First-principles data

According to DFT-r2SCAN, N trapped at a vacancy of Ti in Ti2AlC [P63/mmc] (N next to 2 Al and 2 Ti, one Al atom moved from its own site to a site of Ti) (remark: not checked against measurements; the lone vacancy reconstructs, with one Al atom moved from its own site to a site of Ti) has a binding energy of interstitial nitrogen to the vacancy excluding ZPE (positive for attraction) of 0.17 eV and a vacancy trapping energy of interstitial nitrogen with zero-point correction (positive when trapping is favorable) of 0.19 eV.